Computed values

compound & space group & theory & calculated lowest direct band-gap energy E$_{dir}$ [eV] \\
\hline
Y$_{2}$Sc$_{2}$AlN$_{5}$ (yttrium scandium aluminum nitride) & C2/m, No. 12 & HSE06 hybrid DFT & 2.206 \\
Sn$_{2}$S$_{3}$ (tin sulfide) & P2$_{1}$/m, No. 11 & HSE06 hybrid DFT & 1.207 \\